crystal	system	theory	remark	extra thermal resistivity at T = 300 K [m K/kW]
β-silicon nitride	Sb_{Si}, defects of charge +1 at 1×10²⁰ cm⁻³, no scattering by free electrons or holes, mean over crystal directions	PBEsol (partly with r2SCAN force constants) + T-matrix and Boltzmann transport	the same calculation in r2SCAN missed its lab check on dopants that give free carriers; the defect's scattering is probably a little low; may not be converged in the phonon mesh; this method makes the pure crystal's conductivity far too high	11